Simulation summary

Formula; Symmetry; Case; Theory; Remark; Result
Y4Ag; I4/mmm, #139; (101) surface, slab thickness = 6.9 Å; DFT-PBEsol; -; theoretical energy band gap 0.00 eV
PbZnSe2; P6_3mc, #186; two-dimensional crystal, thickness of 3 layers; rev-vdW-DF2; -; cleavage energy 1.23 J/m2
NaScAsPO7; P1, #1; -; BEEF-vdW; doubtful; directionally averaged hole effective mass (harmonic mean) 3.341 m0
LiGaSTe; Cc; -; DFT-HSE06; -; "lattice parameter along the a axis 8.444 Å; lattice parameter b 8.476 Å; unit-cell parameter c 6.780 Å; density ρ 3.984 g cm⁻³; mean nearest-neighbour (NN) spacing 2.417 Å; mean bond length at the Te site for 4-fold coordination 2.694 Å"
TaVSi; P-62m, #189; Si_V^{0} defect, 27-atom supercell, referenced to the pure elements; DFT-PBEsol; -; defect formation enthalpy ΔHf 0.78 eV
Ta2SnO6; C2/c, #15; Pb_Sn defect, sublattice concentration 1/4; DFT-HSE06; -; "lattice parameter along the a axis 17.30 Å; lattice parameter b 4.870 Å; unit-cell parameter c 5.573 Å; mean dopant-site bond length (CN = 4) 2.417 Å; lattice volume change on a per-atom basis 0.377 %"
Ir4RhAl5; P4/mmm, #123; -; rMS-RPBEl; -; mean density of states in a window of roughly ±0.2 eV centred on EF 0.230 states/eV per atom
CdS; Cm; -; DFT-r2SCAN; -; "lattice parameter along the a axis 7.203 Å; lattice parameter b 4.159 Å; unit-cell parameter c 20.48 Å"